Calculated properties

HSE06 on r²SCAN geometries run on amorphous InGaZnO4 with a low mass density of 5.24 g cm⁻³, Zn atom (bonded to 4 O; 3.35 Å from the defect) at an O vacancy (charge +2; the missing O was bonded to 1 In, 1 Ga and 1 Zn; nearest metals Zn at 2.2 Å, Ga at 3.0 Å, Zn at 3.4 Å, In at 3.4 Å and Zn at 3.4 Å) (remark: such values missed their lab check; a learned potential made the glass; the structure isn't a minimum in HSE06; includes a lasting rearrangement of the glass) finished: QCC C_Q for Zn-67 = 22.1 MHz